crystal, space group, system, functional, density of states within about 0.4 eV of the Fermi level [states/eV per atom]
ZrMoSi4C6, Pmm2, "neutral vacancy on the Si sublattice (V_Si) (site 2 of 4), 48-atom supercell", r2SCAN+SOC, 0.234
In4N2AsSb, Pmm2, "neutral Sb-on-As antisite, 32-atom cell", r2SCAN, 0.225
W2MoSiC4, P3m1, "neutral vacancy on the C sublattice (V_C) (next to 3 Mo and 1 W), 32-atom supercell", HSE06, 0.386
Au14AgAl, P4/mmm, "neutral vacancy on the Au sublattice (V_Au) (site 4 of 5), 32-atom supercell", r2SCAN, 0.287